We ran HSE06 on V_N near the SiO₂/GaN(1-100) interface (depth in GaN = 0.5 Å relative to interface 1, first-shell neighbours 3×Ga, 1×Si) (remark: one site in one model; this method missed its lab check) and found that its Fermi contact coupling of 69Ga at the atom carrying the most spin, charge state +2 is 1660.1 MHz.
We ran HSE06 on an N vacancy with added H near the interface of Si3N4 on the polar faces of Al0.25Ga0.75N (1.4 Å into the Al0.25Ga0.75N from interface 1, the metal face, (0001), of Al0.25Ga0.75N against Si3N4) (remark: one site in one model; the passivant doesn't stay bonded at the defect; its depth differs with its charge; this method missed its lab check) and found that its Fermi contact coupling of 69Ga at the atom carrying the most spin, charge state +3 is 190.6 MHz.
When the nitrogen vacancy with an added hydrogen atom near the interface of Al₂O₃ deposited on GaN(0001) (interface 1 (Al₂O₃ on Ga-polar GaN(0001)), 1.5 Å into the GaN) is calculated with HSE06 (remark: one site in one model; its depth differs with its charge; this method missed its lab check), the Fermi contact coupling of 69Ga at the atom carrying the most spin, charge state -1 is 1932.7 MHz.